We ran DFT (r2SCAN) on intermetallic Mg2NiGa (P63/mmc) and found that its real part of the dielectric function at 633 nm is -3.9 and its ε″(633 nm) is 22.

When La4N2Te3 (Pnma) is calculated with r²SCAN+rVV10 shifted to the HSE06 gap, the refractive index n along [100] at λ = 589 nm is 3.14, the refractive index along the b axis at 589 nm is 3.33 and the n (E ∥ c, λ = 589 nm) is 3.15.

We ran DFT (r2SCAN) on Y2Rh2Ge (C2/c) and found that its bare Drude plasma energy is 3.02 eV, its smallest principal value of unscreened ħω_p is 2.19 eV, its lowest plasmon energy is 13.95 eV, its fraction of incident sunlight absorbed by an opaque specimen is 45 %, its T_vis of a 10 nm film is 28 % and its spectral width of the indefinite-permittivity range is 0.00 eV.

We ran r²SCAN shifted to the HSE06 gap on CaBi7Ti6O24 (P1) and found that its long-wavelength limit of the optical refractive index n_∞ is 2.47, its ε_inf is 6.11, its index of refraction n for 589 nm light is 2.64, its long-wavelength birefringence is 0.087, its optical anisotropy Δn (589 nm) is 0.176 and its direct absorption edge (α = 1 μm⁻¹) is 1.54 eV.

When intermetallic SrPd3Pt2 (P6/mmm) is calculated with DFT (r2SCAN) (remark: metallic, and in good metals electrons carry most of the heat), the Pugh's ductility index (B/G) is 2.49, the longitudinal wave velocity is 4.23 km s⁻¹, the transverse sound velocity is 2.16 km s⁻¹, the average elastic wave velocity v_m is 2.42 km s⁻¹, the θ_Debye is 272 K and the glass limit of κ_lat is 0.68 W m⁻¹ K⁻¹.

We ran DFT (r2SCAN) on Y2Cu7In3 (P2/m) and found that its small-sphere absorption in water over the 400–700 nm range is 23 μm²/μm³ and its small-sphere absorption in water over the 700–1350 nm range is 5.2 μm²/μm³.

When Cu3GeSe2S2 (C2) is calculated with DFT (r2SCAN), the Cu 3d partial density of states at the Fermi level per eV per Cu atom is 0.64, the Ge 4s partial density of states at the Fermi level per eV per Ge atom is 0.011, the Ge 4p partial density of states at the Fermi level per eV per Ge atom is 0.044, the Se 4p partial density of states at the Fermi level per eV per Se atom is 0.69 and the S 3p partial density of states at the Fermi level per eV per S atom is 0.50.

We ran DFT (r2SCAN) on CoRhSb2 (P-3m1) and found that its enthalpy of formation is -0.27 eV per atom.

When C8H7NO3S (P21/m) is calculated with r²SCAN+rVV10, the splitting of the top two valence bands is 0.06 eV.

We ran DFT (r2SCAN) on VMoB3 (vanadium molybdenum boride) (Cmcm) and found that its density of states at the Fermi level is 0.38 per eV per atom.

We ran r²SCAN+rVV10 on BiTiS3 (bismuth titanium sulfide) (Pnma) and found that its mean atoms-in-molecules (AIM) charge on Bi is 1.33 e, its mean atoms-in-molecules (AIM) charge on Ti is 1.71 e and its mean atoms-in-molecules (AIM) charge on S is -1.01 e.

We ran DFT (r2SCAN) on Na3LiZr2Se6 (sodium lithium zirconium selenide) (C2/m) and found that its cell volume per atom is 23.2 Å³ per atom.

When Tl5BrCl4 (R-3m) is calculated with r²SCAN+rVV10, the cell volume per atom is 32.9 Å³ per atom.

When the 237Np Mössbauer parameters of CdNpMoO6 (cadmium neptunium molybdenum oxide) (P42nm) is calculated with DFT (r2SCAN), the isomeric shift of Np referred to NpAl2 is -48 mm/s.

We ran r²SCAN+U on ZnVF5 (C2/c) and found that its ΔE_hull is 35 meV per atom and its density is 4.02 g/cm^3.

When TlCaUCl6 (thallium calcium uranium chloride) (P-31c) is calculated with r²SCAN+U, the electron DOS mass m_de is 3.7 m₀, the conduction band effective density of states N_c at room temperature is 1.8e+20 cm^-3, the ΔE to next CB (same spin) is 0.00 eV, the energy separation to the opposite-spin conduction band minimum is 0.33 eV, the DOS effective mass m*_DOS (holes) is 35 m₀ and the effective density of states in the valence band at room temperature is 5.2e+21 cm^-3.

We ran DFT (r2SCAN) on intermetallic La3Ni3Bi (P63/m) and found that its mean atoms-in-molecules (AIM) charge on La is 1.25 e, its mean atoms-in-molecules (AIM) charge on Ni is -0.70 e and its mean atoms-in-molecules (AIM) charge on Bi is -1.64 e.

When intermetallic HfVGa (Imma) is calculated with DFT (r2SCAN), the volume magnetization μ_0M is 0.064 T and the spin polarisation at the Fermi level is 10 %.

We ran DFT (r2SCAN) on Sn2TaNbSe4 (P-6m2) and found that its enthalpy of formation is -0.72 eV per atom.

We ran DFT (r2SCAN) on LaAuGe2 (lanthanum gold germanide) (Cmcm) and found that its small-sphere absorption in water over the 400–700 nm range is 16 μm²/μm³ and its small-sphere absorption in water over the 700–1350 nm range is 5.1 μm²/μm³.

When the 193Ir Mössbauer spectrum of IrSe2 (C2/m) is calculated with DFT (r2SCAN), the average isomer shift relative to Ir metal is -0.64 mm/s.

We ran r²SCAN+rVV10 on Sr3As2 (strontium arsenide) (I-42d) and found that its theoretical bandgap is 0.22 eV.

When intermetallic Mg6Pt (Cmcm) is calculated with DFT (r2SCAN), the modulus of rigidity is 30.6 GPa, the Young's modulus of elasticity is 77.7 GPa, the ν is 0.27, the density is 3.96 g/cm^3, the bulk modulus is 56.0 GPa and the universal anisotropy factor A_U is 0.32.

When intermetallic FeAgZn6 (P4/mmm) is calculated with DFT (r2SCAN), the theoretical bandgap is 0.00 eV.

When LiTlUBr6 (lithium thallium uranium bromide) (P-31c) is calculated with r²SCAN+U, the abs(m_spin) on U (SOC) is 1.85 μB and the total spin mag. moment incl. SO coupling is 1.90 μB per formula unit.

We ran DFT (r2SCAN) on intermetallic HfMnRu2 (P4/mmm) (remark: metallic, and in good metals electrons carry most of the heat) and found that its Pugh's ductility index (B/G) is 1.87, its longitudinal wave velocity is 5.39 km s⁻¹, its transverse sound velocity is 3.01 km s⁻¹, its average elastic wave velocity v_m is 3.35 km s⁻¹, its θ_Debye is 403 K and its glass limit of κ_lat is 1.0 W m⁻¹ K⁻¹.

When Ba2CdWO6 (barium cadmium tungsten oxide) (C2/m) is calculated with hybrid DFT (HSE06), the theoretical smallest valence-to-conduction band separation at the same k-point is 4.78 eV, the theoretical electronic band gap E_g with SOC included is 4.50 eV and the theoretical smallest same-k valence-to-conduction gap with SOC is 4.67 eV.

We ran DFT (r2SCAN) on MnPd4Pt (P2/m) and found that its mean atoms-in-molecules (AIM) charge on Mn is 0.96 e, its mean atoms-in-molecules (AIM) charge on Pd is -0.11 e and its mean atoms-in-molecules (AIM) charge on Pt is -0.52 e.

When CaPbBi2O6 (R3) is calculated with hybrid DFT (HSE06), the theoretical bandgap is 3.44 eV.

When Ba2CaPt2 (Immm) is calculated with DFT (r2SCAN), the EFG tensor eigenvalue V_zz for Ba is -3.72 ×10²¹ V/m², the EFG asymmetry parameter η at the Ba site is 0.68, the magnitude of e²qQ/h at the Ba site is 21.2 MHz, the highest nuclear quadrupole resonance frequency of barium is 11.4 MHz, the EFG tensor eigenvalue V_zz for Ca is 6.23 ×10²¹ V/m² and the EFG asymmetry parameter η at the Ca site is 0.23.

We ran DFT (r2SCAN) on intermetallic La6RhIrPt2 (R3) and found that its number of electrons in occupied 5d states per La atom is 2.0, its E_F-referenced center of mass of the occupied La 5d partial DOS is -2.33 eV, its number of electrons in occupied 4f states per La atom is 0.2, its E_F-referenced center of mass of the occupied La 4f partial DOS is -2.37 eV, its number of electrons in occupied 4d states per Rh atom is 8.4 and its E_F-referenced center of mass of the occupied Rh 4d partial DOS is -2.57 eV.

When intermetallic Sc3ZrZn2 (P4/mmm) is calculated with DFT (r2SCAN), the small-sphere absorption in water over the 400–700 nm range is 18 μm²/μm³ and the small-sphere absorption in water over the 700–1350 nm range is 7.4 μm²/μm³.